According to DFT-r2SCAN, a (112̄0) slab of trigonal YPd₂ZnGa₂ (P3̄m1) (6.4 Å thick film) has a surface formation energy of 1.33 J/m^2.
According to DFT-PBEsol, a neutral vacancy on the Se sublattice (V_Se) in a sheet of Mg₂SeI₂ (35-atom supercell) has a calculated widest DOS gap near the Fermi level E_F of 1.406 eV and a calculated gap between the highest occupied and lowest unoccupied levels of 1.406 eV.
At the r²SCAN+rVV10 level, orthorhombic Pb₃CdS₄ (Imm2) shows a formation energy per atom of -0.68 eV per atom.
According to optB88-vdW, the (100) surface of Ti3Ru (Immm) (9.2 Å film) has a work function φ of 3.05 eV.
At the r²SCAN+SOC level, Ca2MgAu (P4/mmm) shows a DOS near E_F (about ±0.4 eV) of 0.634 states/eV per atom.
At the DFT-PBEsol level, a neutral vacancy on the Nb sublattice (V_Nb) in cubic Nb₄InTe₄Se₄ (F4̄3m) (52-atom supercell) (remark: doubtful: the cells may differ in a second way, such as a distortion that only some of them made, so their differences needn't come from the stated change) shows a DOS near E_F (about ±0.4 eV) of 0.576 states/eV per atom.
According to DFT-HSE06, a Se atom occupying an As lattice site (Se_As) in enargite (Cu₃AsS₄) (on 1 of 4 sublattice sites) has a substitution energy E_sub of 2.41 eV.
According to HISS, a Pd atom occupying a Cu lattice site (Pd_Cu) in tetragonal NbCuAl₂ (P4/mmm) (on 1 of 8 sublattice sites) has a DOS near E_F (about ±0.4 eV) of 0.218 states/eV per atom.
According to DFT-r2SCAN, orthorhombic Ti₂W₂CrMoCo₁₀ (Imm2) has a DOS near E_F (about ±0.4 eV) of 0.934 states/eV per atom, a DOS spin polarization near E_F of -6.26 % and a maximum atom-resolved spin moment of 2.144 Bohr magnetons.
At the DFT-HSE06 level, I substituting for Br (site 2 of 2) in CaH2PbO2Br2 (Cm) (1 in 8) shows a calculated widest DOS gap near the Fermi level E_F of 3.959 eV and a calculated gap between the highest occupied and lowest unoccupied levels of 3.959 eV.
According to DFT-HSE06, LaPd4Zn7Ga (Cm) (far pair) (remark: doubtful: the cells may differ in a second way, such as a distortion that only some of them made, so their differences needn't come from the stated change) has a DOS near E_F (about ±0.4 eV) of 0.380 states/eV per atom.
At the DFT-PBEsol level, a (110) slab of orthorhombic Ba₂CdAsBi (Cmc2₁) (18.3 Å thick film) shows a surface formation energy of 0.66 J/m^2.
At the PET-MAD-S 1.6 (machine-learned potential) level, a neutral N vacancy (site 3 of 3) in ScHf4N5 (R-3m) (30-atom cell, from the pure elements) shows a formation enthalpy of 4.18 eV.
At the DFT-HSE06 level, tetragonal TaRhAl₂ (P4/mmm) shows a calculated bandgap of 0.00 eV.
According to r²SCAN+rVV10, Ag substituting for Nb (site 2 of 2) in NbS3-I (P-1) (1 in 8) has a unit cell dimension a of 5.013 Å, a unit-cell parameter b of 6.898 Å, a c-axis length of 9.226 Å, a mean distance between the dopant and its 8 nearest neighbours of 2.783 Å and a relative change in volume per atom of 2.914 %.
According to MS-PBEl, an Al atom occupying a Si lattice site (Al_Si) (site 2 of 2) in monoclinic LaThPt₄Si₄ (C2/m) (on 1 of 12 sublattice sites) (remark: doubtful: it includes the strain energy of another functional's geometry) has a substitution energy E_sub of -0.19 eV.
At the DFT-HSE06 level, Mn substituting for Ti (site 1 of 6) in Ti5O9 (P-1) (1 in 10) shows a DOS near E_F (about ±0.4 eV) of 0.122 states/eV per atom, a DOS spin polarization near E_F of 57.49 %, a net spin magnetisation per cell of 7 Bohr magnetons and a maximum atom-resolved spin moment of 4.152 Bohr magnetons.
According to MACE-MPA-0 (machine-learned potential), tetragonal Ti₃Co₂Al (P4/mmm) has a formation energy per atom of -0.39 eV per atom.
According to DFT-r2SCAN, tetragonal Pb₃Sn₂SSe₄ (I4/mmm) has an atomic volume of 28.0 Å³/atom.
At the r²SCAN+SOC level, a neutral S vacancy (site 2 of 3) in In4TeS3 (Pm) (32-atom cell) shows a calculated widest DOS gap near the Fermi level E_F of 0.792 eV and a calculated gap between the highest occupied and lowest unoccupied levels of 0.792 eV.
At the DFT-HSE06 level, the (110) surface of Hf2ZrCoCu2Al3 (Amm2) (3.7 Å film) shows a calculated bandgap of 0.17 eV.
At the DFT-PBEsol level, a Cd atom occupying a Tl lattice site (Cd_Tl) (8-fold site) in tetragonal Tl₃CoCl₅ (I4/mcm) (on 1 of 12 sublattice sites) (remark: doubtful: it relaxed to a cell whose proportions differ from the given one's by over 8%) shows a net spin magnetisation per cell of 11 Bohr magnetons and a maximum atom-resolved spin moment of 2.241 Bohr magnetons.
At the DFT-PBEsol level, Rh substituting for Ru in Na4RuH6 (R-3c) (1 in 4) shows a substitution energy E_sub of 0.34 eV.
According to DFT-HSE06, a film, in (001) orientation, of Pd₄Au₅ (≈12-Å-thick layer, film plane {100} in the underlying cubic frame, outermost Au exchanged for Ag) has a calculated bandgap of 0.00 eV.